- Si₃N₄ on polar Al₀.₂₅Ga₀.₇₅N surfaces, N atom (bonded to 1 H at 1.01 Å, 1 Al at 1.90 Å and 2 Ga at 1.95 Å; bonded to the added H; 1.5 Å into the Al0.25Ga0.75N from the interface at the metal face (0001) of Al0.25Ga0.75N) at interstitial H (charge +1; 1.4 Å into the Al0.25Ga0.75N from the interface at the metal face (0001) of Al0.25Ga0.75N) in a stack: HSE06 ΔSCF (remark: atoms' shifts narrowly missed their lab check; one small model of the interface) N 1s chemical shift relative to the same atom in the absence of the defect 1.38 eV
- zb-ZnS(110), bare, etch step NF3(g) → F (on 1 Zn) + NF2 (on 1 S) (NF3 breaking its N-F bond), surface unit cell of 1.22 nm²: HSE06-D3(BJ)//r2SCAN+rVV10 (remark: not checked against measurements) adsorption energy E_ads prior to reaction, with negative values for exothermic adsorption -0.22 eV, reaction energy ΔEr from the isolated reactants to the product -0.10 eV
- initially bare ZrN(100), after replacing 4.8 N per nm² by 3 Cl each, removal of one surface atom as ZrCl4(g), 0.84 nm² cell: rev-vdW-DF2//r2SCAN+rVV10 (remark: not checked against measurements; a rebuilt layer, which a real surface needn't reach; an upper bound) ΔE_rem (minimum over sites found, any ligands supplied by the surface) 2.08 eV
- gaseous MoCl5(hmds), name: (bis(trimethylsilyl)amido)pentachloromolybdenum: ωB97X-D3(BJ) zero-point energy correction 6.553 eV
- short-circuited W(110)/HfO₂(001)/W(110) capacitor with a polar Pca2_1 film, 8 cation planes thick, bcc W strained to fit the film, abrupt single-domain model, polarization counted from cubic fluorite, with 1 O removed for each outermost cation at its top interface, polarized away from the top interface: TASK on r2SCAN+rVV10 geometries (remark: not checked against measurements) out-of-plane electric field in the film (negative when opposite to the polarization) 4.1 MV/cm
- Ga-on-Al substitutional defect near the amorphous Al₂O₃/amorphous In₃GaZn₂O₈ heterointerface, 0.3 Å from interface 1 in a-In₃GaZn₂O₈, coordinated by 5 O: HSE06 (remark: one site in one model; shallow levels aren't counted) charge state stable throughout the band gap of amorphous In₃GaZn₂O₈ 0.00 e
- TaCl5 adsorbed on fluorinated bixbyite Y2O3(111), with 3.1 bridging F per nm², coverage 0.52 per nm², intact: r2SCAN+rVV10 min. d(Cl–Y), adsorbate Cl to surface Y 2.77 Å, min. d(Ta–O), adsorbate Ta to surface O 1.91 Å, largest change in Ta-Cl bond length on adsorption 0.295 Å
- 4H-SiC (space group P63mc), Cl on C's site next to Ti on Si's site, 4H polytype, charge +2, spin 1/2, on the quasi-cubic site of C and the quasi-cubic site of Si, about Cs symmetry, nucleus: C with 4 Si at 1.86 to 1.89 Å, 4.02 Å from the atom with the most spin, mean of 2 alike: r2SCAN on HSE06 geometries (remark: in a test radical the isotropic part was over 25% off the all-electron value) A_iso(¹³C) 17.5 MHz, b(¹³C) (where A∥ = a + 2b) 1.05 MHz